Calculated properties

AM05 gives Ag$_5$Al$_6$ in Immm, orthorhombic (using the Ir$_5$Al$_6$ cell parameters) a DOS within ~0.4 eV of E$_F$ of 0.240 states/eV per atom.
LDA predicts that Pt$_3$Ni$_2$CuAl$_6$ in Cmmm, orthorhombic has a DOS within ~0.4 eV of E$_F$ of 0.348 states/eV per atom.
rVV10 gives Ca$_2$LaAg$_2$Ga$_7$ in R$\bar{3}$m, rhombohedral (using the Ca$_2$LaAg$_2$Al$_7$ cell parameters) a DOS within ~0.4 eV of E$_F$ of 0.397 states/eV per atom.
PBEsol predicts that CoO in F-43m (spins parallel) has a DOS within ~0.4 eV of E$_F$ of 1.171 states/eV per atom and a largest local spin magnetic moment μ$_{spin}$ of 1.506 μ_B. As measured, CoO (NaCl type) has an ordered moment of 3.8 μB (for Co, low temperature, type 2 structure, moment 11.5 deg from [001], neutron diffraction).
TASK gives Ti$_3$Co$_5$Al$_4$ in Pmm2, orthorhombic (remark: doubtful) a DOS within ~0.4 eV of E$_F$ of 0.519 states/eV per atom, a spin polarisation in the vicinity of the Fermi level of -7.99 % and a largest local spin magnetic moment μ$_{spin}$ of 1.286 μ_B.
r²SCAN predicts that MoCrSb$_4$ in Cm, monoclinic (biaxially strained by +1.2% in the (001) plane) has a DOS within ~0.4 eV of E$_F$ of 0.411 states/eV per atom, a largest local spin magnetic moment μ$_{spin}$ of 3.167 μ_B, an energy relative to the unstrained structure of 3.134 meV/atom and a mean in-plane stress (negative in compression) of 1.838 GPa.
HISS+SOC gives Hf2NbSnS8 in P2/m a DOS within ~0.4 eV of E$_F$ of 0.175 states/eV per atom.
PBEsol predicts that Sc$_4$ZrN in C2/c, monoclinic has a DOS within ~0.4 eV of E$_F$ of 1.143 states/eV per atom.
OFR2 predicts that NbHfPt2S8 in C2/m has a DOS within ~0.4 eV of E$_F$ of 0.242 states/eV per atom.
BEEF-vdW gives La$_2$Cu$_2$O$_5$ in Pbam, orthorhombic ((001) in-plane biaxial strain of +2.4%, no out-of-plane cell relaxation) a DOS within ~0.4 eV of E$_F$ of 0.253 states/eV per atom.
r²SCAN predicts that YLu$_2$Sc$_3$Pd$_6$ in Immm, orthorhombic (uniaxial [001] strain of +1%) has a DOS within ~0.4 eV of E$_F$ of 0.600 states/eV per atom, an energy relative to the unstrained structure of 0.614 meV/atom and a uniaxial normal stress (compression negative) of 0.992 GPa.
r²SCAN gives AgYPo$_2$ in Imma, orthorhombic a DOS within ~0.4 eV of E$_F$ of 0.158 states/eV per atom and a relative energy vs. R$\bar{3}$m ordering of 38.77 meV/atom.
r²SCAN predicts that RbLiIrCl6 in P-31m has a DOS within ~0.4 eV of E$_F$ of 0.344 states/eV per atom and a relative energy vs. P312 ordering of 186.7 meV/atom.
LAK predicts that Ba$_3$Tl$_2$O$_6$ in I4/mmm, tetragonal has a DOS within ~0.4 eV of E$_F$ of 0.065 states/eV per atom.
HISS gives LiCa5Hg5Sn in Imm2 a DOS within ~0.4 eV of E$_F$ of 0.397 states/eV per atom.
PBEsol predicts that CoOF in P4$_1$2$_1$2, tetragonal (parallel spins) has a DOS within ~0.4 eV of E$_F$ of 0.741 states/eV per atom, a spin polarisation in the vicinity of the Fermi level of -27.65 % and a largest local spin magnetic moment μ$_{spin}$ of 1.591 μ_B.
WC gives Ag7AuIn2Sb in Cm a DOS within ~0.4 eV of E$_F$ of 0.303 states/eV per atom.
r²SCAN gives Pd$_5$Ni$_4$ in Immm, orthorhombic (AFM stacking of FM (100) layers) a DOS within ~0.4 eV of E$_F$ of 0.919 states/eV per atom, a largest local spin magnetic moment μ$_{spin}$ of 0.994 μ_B and a ΔE relative to the ferromagnetic (FM) start of 44.48 meV per Ni atom.
HSE06 predicts that Mg4NiRhPd2Sb4 in I222 has a DOS within ~0.4 eV of E$_F$ of 0.369 states/eV per atom.
PBEsol predicts that Ti$_2$CoAl$_3$ in P6$_3$/mmc, hexagonal has a DOS within ~0.4 eV of E$_F$ of 0.972 states/eV per atom, a spin polarisation in the vicinity of the Fermi level of 2.02 % and a largest local spin magnetic moment μ$_{spin}$ of 0.474 μ_B.
optB86b-vdW gives BaLuP$_2$O$_8$ in P$\bar{3}$m1, trigonal (biaxially strained by -1% in the (0001) plane) a DOS within ~0.4 eV of E$_F$ of 0.768 states/eV per atom.
r2SCAN+SOC predicts that Lu2AsTe in P-3m1 has a DOS within ~0.4 eV of E$_F$ of 0.363 states/eV per atom.
HSE06 predicts that Fe$_2$CoNiGe$_8$ in Immm, orthorhombic ((010) in-plane biaxial strain of +1.6%, no out-of-plane cell relaxation) has a DOS within ~0.4 eV of E$_F$ of 0.219 states/eV per atom, a spin polarisation in the vicinity of the Fermi level of -4.42 % and a largest local spin magnetic moment μ$_{spin}$ of 1.724 μ_B.
HSE06 gives AlB5N3P3 in Amm2 (remark: doubtful) a DOS within ~0.4 eV of E$_F$ of 0.150 states/eV per atom.
PBEsol predicts that RuCo$_3$Si$_8$ in Cmmm, orthorhombic has a DOS within ~0.4 eV of E$_F$ of 0.411 states/eV per atom.
SG4 predicts that Pt$_2$NiPdSe$_8$ in P$\bar{1}$, triclinic has a DOS within ~0.4 eV of E$_F$ of 0.383 states/eV per atom.
LDA predicts that HfVPt$_2$Se$_8$ in P2/m, monoclinic (NM calculation) has a DOS within ~0.4 eV of E$_F$ of 0.508 states/eV per atom.
r2SCAN+rVV10 gives ordered Ge$_{0.875}$Si$_{0.125}$C in R3m, rhombohedral a DOS within ~0.4 eV of E$_F$ of 0.143 states/eV per atom.
PBEsol gives La8Cu2Ag in C2/m (-2.4% biaxial strain in the (010) plane) a DOS within ~0.4 eV of E$_F$ of 1.089 states/eV per atom, an energy relative to the unstrained structure of 6.517 meV/atom and a mean in-plane stress (negative in compression) of -1.497 GPa.
OFR2 predicts that SiSbTe3 in Cm (Cm order with 63% unlike pairs) has a DOS within ~0.4 eV of E$_F$ of 0.375 states/eV per atom.
LDA (VWN) predicts that Sc$_2$Ir$_4$SnGe in P4/nmm, tetragonal (remark: doubtful) has a DOS within ~0.4 eV of E$_F$ of 0.203 states/eV per atom.
r²SCAN gives Ca$_4$FeNi$_2$C$_5$ in C2/m, monoclinic (biaxially strained by +3% in the (001) plane) (remark: not the ground state) a DOS within ~0.4 eV of E$_F$ of 0.249 states/eV per atom, a spin polarisation in the vicinity of the Fermi level of -26.20 % and a largest local spin magnetic moment μ$_{spin}$ of 2.440 μ_B.